Computed values

1. barium metaphosphate (P1): a fit to the RPA's screening (on r2SCAN's bands) inverse range of the screening 1.39 Å⁻¹
2. SrZn4O5 (Amm2): a fit to the RPA's screening (on r2SCAN's bands) inverse range of the screening 1.40 Å⁻¹
3. Cs2CaH4 (I4/mmm): a fit to the RPA's screening (on r2SCAN's bands) inverse range of the screening 1.17 Å⁻¹
4. sodium iodide (R3̄m): a fit to the RPA's screening (on r2SCAN's bands) inverse range of the screening 1.13 Å⁻¹